| formula | space group | method | average distance from the As site to its 2 nearest neighbors [angstrom] |
|---|---|---|---|
| C₁₄H₁₈Ag₂Cl₄As₂ | C2/m | r2SCAN+D3(BJ) | 1.874 |